Compound & Case & Functional & Remark & Result \\
\hline
clean (010)-oriented NiSi surface (Pnma convention, b shorter than a and c) & surface Ni atom (bonded to 4 Si, and to Cl of the adsorbate; 0.1 Å above the adsorbate-free surface's top heavy atom) beside reacted PCl3 (split into Cl2P (on Ni and Si) and Cl (on Si)), adsorbed at a surface density of 0.89 × 10¹⁴ per cm² & r2SCAN ΔSCF on r2SCAN+rVV10 geometries & its lab check passed, but had no case like this; the thin slab distorts; the surface is metastable, as it has a lower form; its calibration, in a metal, may not carry over; other products may be lower & binding energy of the Ni 2p3/2 photoemission line (zero at the Fermi level, calibrated using one measured line) 852.85 eV \\
bare (110) face of NiAl & surface Ni atom (bonded to 6 Al and 4 Ni, and to N of the adsorbate; 0.1 Å below the adsorbate-free surface's top heavy atom) beside intact adsorbed NH, adsorbed at a surface density of 1.08 × 10¹⁴ per cm² & RPBE ΔSCF on r2SCAN+rVV10 geometries & its lab check passed, but had no case like this & binding energy of the Ni 2p3/2 photoemission line (zero at the Fermi level, calibrated using one measured line) 852.64 eV; Ni 2p3/2 BE shift from the substrate signal -0.23 eV \\